{"compound": "cubic ordered Mg0.5Cd0.5Ag", "space_group": "Fm-3m, #225", "method": "HSE06", "remark": "not checked against measurements", "ballistic conductance per area (across the (001) plane) [×10¹⁵ S/m²]": 0.801, "ballistic conductance per area (across the (110) plane) [×10¹⁵ S/m²]": 0.785, "ballistic conductance per area (across the (111) plane) [×10¹⁵ S/m²]": 0.827, "ballistic conductance per area (mean over all planes) [×10¹⁵ S/m²]": 0.804}
{"compound": "gaseous BaH2", "method": "PBE0-D3(BJ)", "Ba-H distance (centre to ligand) [Å]": 2.257, "intrinsic atomic orbital charge on the central Ba [e]": 1.60, "Bader charge on the central Ba [e]": 1.44}
{"compound": "product complex in the In(SiH3)Cl2 + SiH3Cl silylation channel of the gas-phase InCl3 + Si2H6 reaction", "system": "singlet state", "method": "ωB97X-D3(BJ)", "entropy at 298 K and 1 bar relative to the separated reactants [J/(mol K)]": -126.3, "total Hirshfeld charge on the first reactant's atoms [e]": -0.19}
{"compound": "amorphous In-Ga-Zn oxide (In:Ga:Zn = 2:1:2)", "system": "Ga atom (bonded to 4 O; 3.77 Å from the defect) at an O vacancy holding one H (charge -1; as H on metal; the missing O was bonded to 1 In, 1 Ga and 1 Zn; nearest metals Ga at 1.8 Å, Zn at 2.0 Å, In at 2.5 Å, Zn at 3.0 Å and Zn at 3.3 Å)", "method": "r2SCAN", "remark": "not checked against measurements; a learned potential made the glass; it may ionize in a larger cell; metals trap two of the electrons, and in HSE06 such forms are almost never as stable as charge +1; includes a lasting rearrangement of the glass; without the cell's charged background, about 0.2 eV higher per unit of positive charge; with the core hole its sign may differ", "initial-state Ga 1s binding-energy shift (relative to its element's mean in the defect-free film) [eV]": 0.10, "initial-state Ga 1s binding-energy shift (relative to the same atom without the defect) [eV]": 0.32}
{"compound": "Mo(NH)(OH)Cl_ads → Mo(OH)Cl_ads + NH_ads on Mo2N(001) (β phase, Mo/N surface termination)", "method": "r2SCAN+rVV10//rev-vdW-DF2", "remark": "the same calculation in rev-vdW-DF2 missed its lab check; a much lower path may exist", "activation barrier from the adsorbed reactant [eV]": 1.30}
{"compound": "CF3C(O)CC(CF3)O adsorbed on Ir(211)", "method": "rev-vdW-DF2", "net Bader charge on the adsorbate [e]": -0.80, "work function change on adsorption (one adsorbate per 1.82 nm²) [eV]": 0.29, "highest harmonic wavenumber of the adsorbate [cm-1]": 1408}
{"compound": "InGaZnO4 (amorphous)", "system": "O atom (bonded to 1 In and 3 Zn; to 1 In and 2 Zn without the defect; 2.89 Å from the defect) at interstitial H (charge -1; as a hydroxyl; nearest metals Zn at 2.2 Å, Zn at 2.4 Å, In at 2.8 Å, Ga at 2.9 Å and Zn at 3.1 Å)", "method": "LAK on r2SCAN geometries", "remark": "such values missed their lab check; a learned potential made the glass; metals trap two of the electrons, and in HSE06 such forms are almost never as stable as charge +1; includes a lasting rearrangement of the glass; the sign means little, as η is near 1", "quadrupole coupling C_Q of ¹⁷O [MHz]": 2.22}
{"compound": "amorphous phase of In-Ga-Zn-O with 2:2:1 cation stoichiometry", "system": "O atom (bonded to 2 In, 1 Ga and 1 Zn; 3.61 Å from the defect) at interstitial H (charge -1; as a hydroxyl; nearest metals Ga at 2.4 Å, In at 2.6 Å, In at 2.6 Å, In at 2.6 Å and In at 2.9 Å)", "method": "r2SCAN", "remark": "not checked against measurements; a learned potential made the glass; it may ionize in a larger cell; metals trap two of the electrons, and in HSE06 such forms are almost never as stable as charge +1; without the cell's charged background, about 0.2 eV higher per unit of positive charge; with the core hole its sign may differ", "initial-state O 1s binding-energy shift (relative to its element's mean in the defect-free film) [eV]": 0.04, "initial-state O 1s binding-energy shift (relative to the same atom without the defect) [eV]": 0.02}